DFT results

r2SCAN gives GaCu5BaP2 in No. 123 an average Ba Bader charge of 1.35 e, an average Cu Bader charge of 0.08 e, an average Ga Bader charge of 0.17 e and an average P Bader charge of -0.95 e. HSE06 gives K2ZnS2O8 in No. 14 a calculated direct gap E_g^dir of 6.76 eV and a calculated E_gap with SO coupling of 6.68 eV. r2SCAN predicts that Al5NiMn4 in No. 123 has an enthalpy of formation of -0.39 eV per atom. r2SCAN predicts that Cd2HgO3 in No. 44 has a L* (CIELAB colour) of 46, an a* of 1, a b* of 3 and a CIELAB chroma of 3. r2SCAN gives SnInAu3 in No. 59 a 450 nm reflectance of 69 %, a 550 nm reflectance of 75 %, a 633 nm reflectance of 78 % and a 650 nm reflectance of 78 %. r2SCAN predicts that AuPd2RhMg4 in No. 166 has a L* (CIELAB colour) of 83, an a* of 1, a b* of 8 and a CIELAB chroma of 8. r²SCAN+rVV10 predicts that La6SbSe5 in No. 12 has a volume per atom of 29.2 A^3/atom. r²SCAN+rVV10 predicts that Ac2GeBr2 in No. 166 has a minimum Ac–Ge interatomic distance of 3.18 Å and a minimum Ac–Br interatomic distance of 3.21 Å. r²SCAN+rVV10 shifted to the HSE06 gap gives Cr2Se3S in No. 156 a calculated excess of the optical onset over the energy gap of 0.18 eV, an energy at which direct absorption first reaches 10 per micrometre of 0.83 eV, a direct contribution to the absorption coefficient at 589 nm of 25 per μm and an ideal PCE at 0.5 μm absorber thickness (direct transitions only) of 8.2 %. r²SCAN+rVV10 gives Rb6HBr3Cl2 in No. 12 an average electron effective mass of 0.91 m_0. r2SCAN predicts that CoSrGe2 in No. 63 has an average Sr Bader charge of 1.33 e, an average Co Bader charge of -0.43 e and an average Ge Bader charge of -0.45 e. r2SCAN gives CrAlMgS4 in No. 74 a C44 of 57.0 GPa, a C55 of 54.4 GPa and a C66 of 34.4 GPa. r2SCAN predicts that Ga6Mg5 in No. 65 (remark: metallic, and in good metals electrons carry most of the heat) has a bulk/shear modulus ratio of 2.12, a longitudinal sound velocity v_L of 4.58 km/s, a v_t of 2.46 km/s, an average sound speed v_avg of 2.75 km/s, a characteristic Debye temperature Θ of 303 K and a κ_L,min of 0.73 W/(m·K). r2SCAN gives Ba2Au2Sn3 in Cmcm a maximum ρλ over the transport axes of 47.4 ×10⁻¹⁶ Ω m². r²SCAN+rVV10 predicts that P2S3 in No. 31 has an average electron effective mass of 1.40 m_0. r2SCAN gives GaCoTi4 in No. 124 an EFG tensor eigenvalue V_zz for Ti of 3.30 ×10²¹ V/m², a titanium electric field gradient (EFG) asymmetry parameter of 0.12, a magnitude of the Ti quadrupole coupling constant of 19.7 MHz, a highest NQR transition frequency for Ti of 4.22 MHz, an EFG tensor eigenvalue V_zz for Co of -2.38 ×10²¹ V/m² and a cobalt electric field gradient (EFG) asymmetry parameter of 0.00. r2SCAN predicts that IrSr2B10 in No. 55 has an enthalpy of formation of -0.47 eV per atom. r²SCAN+rVV10 predicts that Tl2TbHoS4 in P2/m has an enthalpy of formation of -1.74 eV per atom. r²SCAN+U predicts that HfNpBa2O6 in No. 12 has an E above hull of 14 meV per atom and a ρ_calc of 8.24 g/cm³. r2SCAN gives Sr2RhN2 in I4/mmm a magnetic moment per atom of 0.21 μB/atom. r²SCAN+rVV10 gives PuNp3K4S8 in No. 166 an n-type DOS effective mass of 7.0 m_0, a N_c at room temperature of 4.6e+20 per cm³, an energy separation to the next conduction band of the same spin of 0.02 eV, an energy distance to the bottom of the conduction band of opposite spin of 0.68 eV, an effective mass (holes) of 0.94 m_0 and a density of states effective mass of holes of 1.5 m_0. HSE06 predicts that C14H17N3O4 in No. 2 has a calculated E_g of 3.09 eV. r2SCAN predicts that CuTlFr2F6 in No. 225 has a minimum Cu–F interatomic distance of 1.92 Å, a minimum Tl–F interatomic distance of 2.65 Å and a minimum Fr–F interatomic distance of 3.25 Å. r2SCAN gives MgSc4 in No. 139 a position of the reflectivity dip of 400 nm and a reflectivity at the dip of 42 %.